r2SCAN gives orthorhombic ZnGeN2 [Pna21] a shear modulus G of 104 GPa and a tensile modulus of 262 GPa.
r2SCAN+rVV10 predicts that cubic BaSnO3(100)/hexagonal MoSe2(0001) has an interfacial work of separation of 0.537 J m⁻², a shortest interatomic distance across the interface of 2.96 Å and an interface dipole of 0.493 eV.
r2SCAN+rVV10 predicts that tetragonal Sn(110)/rhombohedral Ge4As2Te7(0001) has a shortest interatomic distance across the interface of 3.04 Å and an interface dipole of 0.0961 eV.
HSE06 with r2SCAN's spin-orbit shift gives a WS2/WSSe heterobilayer a calculated energy gap of WSSe of 1.90 eV and a calculated energy gap of WS2 of 2.04 eV.
r2SCAN+rVV10 with HSE06 band edges gives tetragonal GeO2(110) on top of orthorhombic BaPbO3(001), coincidence cell 3 a valence-band edge of GeO2 above that of BaPbO3 of -0.645 eV and a conduction-band edge of GeO2 above that of BaPbO3 of 2.59 eV.
r2SCAN+rVV10 predicts that rhombohedral ZnTiO3(0001)/hexagonal BN(0001) has an interfacial work of separation of 0.560 J m⁻², a shortest interatomic distance across the interface of 2.45 Å and an interface dipole of 1.21 eV.
r2SCAN predicts that monoclinic magnesium zinc telluride (MgZn2Te3) [No. 9] has a formation energy from the elements of -0.72 eV/atom.
r2SCAN+rVV10 gives TiSi2(010) [Cmcm]/orthorhombic GeS(001) a shortest interatomic distance across the interface of 2.48 Å and an interface dipole of -0.558 eV.